First-principles data

* Al2Ge4O11 (space group P-1): r2SCAN+D4 atomic volume 13 A^3/atom